Calculated properties

Crystal	System	Method	Remark	Result
the reaction N2H4* → NH2NH* + H* on Mo(321) precovered with 2.4 (Cp) per nm²	1.67 nm² cell	RPBE//rev-vdW-DF2	the layer has a lower arrangement that the search missed; any barrier to entering the layer is left out	E$_{a}$,app (from the gas-phase reactant) -0.03 eV
reaction Rh(cod)(Cp)* → Rh(cyclo[CCHCHCHCH])(cod)* + H* on Rh(211) precovered with 7.3 CO per nm²	1.78 nm² cell, cod: 1,5-cyclooctadiene	r²SCAN+rVV10//rev-vdW-DF2	the same calculation in rev-vdW-DF2 missed its lab check on clean surfaces' barriers; the slab's lower magnetic state isn't used	E$_{a}$,app (from the gas-phase reactant) -1.62 eV; ΔΔE_TS (covered − clean, each vs. gas phase) 1.77 eV
reaction Ru(cymene)(chd)* → Ru(cyclo[CH2CHCHCHCHCH])(cymene)* + H* on Ru(0001) precovered with 5.0 O per nm²	1.59 nm² cell, chd: 1,3-cyclohexadiene, cymene: p-cymene	r²SCAN+rVV10//rev-vdW-DF2	the same calculation in rev-vdW-DF2 missed its lab check on clean surfaces' barriers; any barrier to entering the layer is left out	E$_{a}$,app (from the gas-phase reactant) -0.98 eV
H$_{2}$O* dissociation to OH* + H* on CH$_{2}$CHCH$_{2}$/Ir(111) with 2.9 CH$_{2}$CHCH$_{2}$ species/nm²	1.03 nm² surface supercell	optB88-vdW//rev-vdW-DF2	the same calculation in rev-vdW-DF2 missed its lab check on clean surfaces' barriers; any barrier to entering the layer is left out	E$_{a}$,app (from the gas-phase reactant) 0.28 eV